Computed values

Task: estimate the r²SCAN result for BaPu(PO$_{4}$)$_{2}$ (C2/m, monoclinic).
Answer: density of states effective mass for electrons 17 m_e, effective density of states in the conduction band at 300 K 1.8e+21 per cm³, spacing of the two lowest conduction bands in the spin channel of the CBM 0.50 eV, energy distance to the bottom of the conduction band of opposite spin 0.93 eV, valence-band hole effective mass 9.0 m_e and hole density-of-states effective mass 9.0 m_e

Q: What does r²SCAN give for Cs2TiO3 (Cmcm)?
A: The density of states effective mass for electrons is 2.0 m_e, the effective density of states in the conduction band at 300 K is 7.1e+19 per cm³, the E$_{CB2}$ − E$_{CB1}$ is 0.29 eV, the valence-band hole effective mass is 9.3 m_e, the hole density-of-states effective mass is 6.7 m_e and the valence band effective density of states N$_{v}$ at 300 K is 4.4e+20 per cm³.

Q: What does r²SCAN give for Cs$_{2}$TeOF$_{4}$ (Cmcm, orthorhombic)?
A: The density of states effective mass for electrons is 4.6 m_e, the effective density of states in the conduction band at 300 K is 2.4e+20 per cm³, the E$_{CB2}$ − E$_{CB1}$ is 0.04 eV, the valence-band hole effective mass is 16 m_e, the hole density-of-states effective mass is 20 m_e and the valence band effective density of states N$_{v}$ at 300 K is 2.2e+21 per cm³.

Task: estimate the r2SCAN+rVV10 result for C$_{20}$H$_{10}$O$_{18}$Sm$_{2}$ (P$\bar{1}$, triclinic).
Answer: density of states effective mass for electrons 6.2 m_e, effective density of states in the conduction band at 300 K 3.9e+20 per cm³, E$_{CB2}$ − E$_{CB1}$ 0.13 eV, valence-band hole effective mass 12 m_e, hole density-of-states effective mass 11 m_e and valence band effective density of states N$_{v}$ at 300 K 9.1e+20 per cm³